DFT results

Within r2SCAN, AuAg$_{2}$Y$_{2}$Ca (space group I4mm, no. 107) is found to have a lattice constant a of 5.113 Å, a lattice constant c of 21.91 Å, a density of 7.314 g/cm³, a mean distance to the nearest neighbour of 3.086 Å and a mean distance from Ca to its 14 nearest neighbours of 3.406 Å.
Within SOGGA11, GaAl$_{2}$Zn$_{6}$V$_{3}$ (space group C2/m, no. 12) (biaxially strained by -1.5% in the (001) plane) is found to have a density of states within about 0.4 eV of the Fermi level of 0.445 states/eV per atom, an energy relative to the unstrained cell of 5.177 meV/atom and a mean in-plane stress, positive in tension of -3.614 GPa.